First-principles data

Q: What does r2SCAN give for an O atom (neighbours Ga at 1.86 Å (which has 5 O), Ga at 1.88 Å (5 O), Zn at 2.10 Å (4 O), In at 2.14 Å (6 O)) in a-In–Ga–Zn–O with cation ratio In:Ga:Zn = 2:1:1 (sample 8, generated by quenching, no defect introduced) (remark: not checked against measurements; a learned potential made the glass)?
A: The initial-state oxygen 1s core-electron binding energy minus its mean value in the film without defects is 0.61 eV.

Q: What does harmonic transition-state theory on rev-vdW-DF2 give for the reaction Cu(hfac)(vtms)* → Cu(vtms)* + hfac* on Al/Cu-terminated θ-CuAl2(101) (hfac: hexafluoroacetylacetonate, vtms: vinyltrimethylsilane, SiC5H12) (remark: this method missed its lab check on barriers; the surface itself rearranges)?
A: The lg(k_rev/s⁻¹) at 300 °C, site-normalised, unit coverages is 5.0.

Q: What does PBEsol (partly with r2SCAN force constants) + T-matrix and Boltzmann transport give for Cr on In's site in bixbyite In2O3 [Ia-3] (C2-symmetric In site, neutral, 3 unpaired electrons) (remark: the same calculation in r2SCAN missed its lab check; leaves out scattering by the defect's spin or reorientation; sensitive to a small gap between the defect's levels)?
A: The κ_lat(300 K) at a defect concentration of 1×10¹⁷ cm⁻³ is 12.8 W/mK, the 300 K lattice thermal conductivity at a defect density of 1E18 cm-3 is 12.8 W/mK, the kL (300 K, defect conc. 1e19 cm⁻³) is 12.7 W/mK, the lattice thermal conductivity at 300 K for a defect concentration of 1 × 10²⁰ cm⁻³ is 12.2 W/mK and the 300 K lattice thermal conductivity at a defect density of 1E21 cm-3 is 9.63 W/mK.

Task: estimate the r2SCAN result for an In atom (with a share of the trapped electrons; neighbours O at 2.12, 2.15 and 2.26 Å; nearest metal Zn at 2.80 Å; 1.91 Å from the defect) at an O vacancy (charge 0; the missing O was bonded to 2 In and 2 Zn; nearest metals Zn at 1.8 Å, In at 1.9 Å, Zn at 2.1 Å, In at 2.4 Å and Ga at 3.4 Å) in a-In–Ga–Zn–O with cation ratio In:Ga:Zn = 4:2:3 (remark: such values missed their lab check, which had only other elements; a learned potential made the glass).
Answer: ¹¹⁵In NMR quadrupolar coupling parameter C_Q 314 MHz and EFG asymmetry parameter η 0.35

Task: estimate the r2SCAN+rVV10 result for a gain peak (mostly the O-H stretch of weakly hydrogen-bonded OH bonded to three Mg) in the infrared difference spectrum (after less before, reacting groups only, field normal to the surface, 20 cm-1 line width) of the step O-H* + Hf(NMe2)4 → O-Hf(NMe2)3* + HNMe2 on MgO(111) bearing 13.1 bridging OH per nm² (simulation cell of 0.9 nm²) (remark: such values missed their lab check in r2SCAN+rVV10; the product may have lower forms).
Answer: harmonic vibrational wavenumber ν̃ 3891 cm-1

Task: estimate the HSE06 on r2SCAN+rVV10 geometries result for monoclinic (P21/c) ZrO2 with Y on 12.5% of the cation sites and compensating vacancies on 3.12% of the O sites (clamped to the polar phase's (001) plane at 0% biaxial strain, in its own lowest orientation, one quasi-random Zr28Y4O62 cell) (remark: not checked against measurements).
Answer: theoretical band gap Eg (counting any defect levels) 5.1 eV

Task: estimate the HSE06-D3(BJ)//r2SCAN+rVV10 result for a neutral Sb atom on N's site in clean GaN(10-10) (1.32 nm² cell) (remark: r2SCAN+rVV10 missed its lab check; includes a rearrangement of the surface).
Answer: E_seg(6→2), negative = favourable -3.22 eV and subsurface segregation energy from layer 6 to layer 3, negative if favored -0.61 eV

Task: estimate the ωB97M-V/C-PCM//B3LYP-D4 result for the cleavage of the Si–N bond in the silicon nitride model cluster Si(NHSiH3)2(NH2)-NH2 by aqueous OH⁻ in the presence of N(CH3)4⁺ (3 more waters included explicitly, 1 mol dm⁻³ etchant with its components already associated, proceeds associatively) (remark: this method missed its lab check; ωB97M-V's Si-N barriers are far below those from measured etch rates).
Answer: Δ‡G at 25 °C (greatest increase from the reactants or any preceding local minimum) 51.7 kJ mol⁻¹ and decadic logarithm of the Eyring–Polanyi rate per bond in s⁻¹ at 25 °C with the pre-formed etchant complex at 1 mol dm⁻³ 3.7

Task: estimate the rev-vdW-DF2//r2SCAN+rVV10 result for the reaction 1/2 Br2(g) → Br(surface) on clean Al(100) surface after uptake of 0.8 Br atoms/nm² (cell area 1.27 nm²) (remark: r2SCAN+rVV10 missed its lab check).
Answer: ΔEr averaged over coverage from 0 to this value -1.75 eV

Task: estimate the LAK on r2SCAN geometries result for BP (F-43m) with Ge on 6.25% of the P sites (2.7×10²¹ cm⁻³) (periodic array of neutral dopants, at the undoped r2SCAN lattice, no spin-orbit coupling) (remark: not checked against measurements).
Answer: rms hole–defect scattering matrix element of the dopant multiplied by supercell volume Ω, for q = 0.98 Å⁻¹ at 0.48 eV from the valence band maximum 100 eV Å³

Q: What does DD-r2SCAN give for the O_Si defect in elemental silicon-I (total spin moment of 1 μB in the +1 charge state and 0 μB in the 0 charge state) (remark: it has rearranged away from the named sites; a lower electronic state was found; other motions may carry the capture; from an extrapolated curve; such barriers missed their lab check, and real ones can be far lower)?
A: The Marcus electron-capture barrier, q = +1 is 0.26 eV.

Task: estimate the ωB97M-V/C-PCM//B3LYP-D4 result for hydrolysis of Si(OSiH3)2F–OSiH3 (a cluster mimicking SiO2) at the Si–O bond promoted by H3PO4(aq) (associative pathway, 3 additional explicit waters, etchant concentration 1 mol/L) (remark: this method missed its lab check; the change with temperature is unreliable).
Answer: log10 of the Eyring rate constant per bond (s⁻¹) at 80 °C and 1 M etchant 0.5 and log10 of the Eyring rate constant per bond (s⁻¹) at 160 °C and 1 M etchant 0.6